With PBEsol ΔSCF on r2SCAN+rVV10 geometries, we obtain for a surface Ru atom (bonded to 9 Ru, and to N and Ta of the adsorbate; 0.2 Å above the adsorbate-free surface's top heavy atom) beside intact adsorbed Ta(NMe2)5 on adsorbate-free Ru (0001) facet (coverage 0.99 × 10¹⁴ cm⁻²) (remark: its lab check passed, but had no case like this; at best metastable, as a reacted form is lower) a Ru 3d5/2 core-electron binding energy (CEBE) from EF on a scale anchored to one measured line of 279.80 eV and a Ru 3d5/2 binding energy shift relative to the substrate peak of -0.19 eV. Calculations on a surface Ru atom (bonded to 6 Al and 4 Ru, and to Cl of the adsorbate; level with the adsorbate-free surface's top heavy atom; one of 3 alike) beside reacted WCl5 (split into Cl3W (on Al and Ru) and 2 × Cl (on Al and Ru)) on bare RuAl(110) (coverage 1.00 per nm²) with PBEsol ΔSCF on r2SCAN+rVV10 geometries (remark: its lab check passed, but had no case like this; its calibration, in a metal, may not carry over; other products may be lower) yield a Ru 3d5/2 core-electron binding energy (CEBE) from EF on a scale anchored to one measured line of 278.67 eV. With r2SCAN ΔSCF on r2SCAN+rVV10 geometries, we obtain for a Ru atom (in C9H9O3Ru; bonded to 7 C, and to Pt of the surface) of the adsorbed product of the step Ru(dmbd)(CO)3 → C9H9O3Ru* + H* (Ru(dmbd)(CO)3 dissociates at a C-H bond of one of the diene's methyls; dmbd = 2,3-dimethylbutadiene) on adsorbate-free Pt (111) facet (coverage 0.94 × 10¹⁴ cm⁻²) (remark: its lab check passed, but had no case like this; the program warned about the relaxation's electronic state; its calibration, in a metal, may not carry over; the product may have lower forms; less sure for a transition metal in a compound) a Ru 3d5/2 core-electron binding energy (CEBE) from EF on a scale anchored to one measured line of 280.53 eV.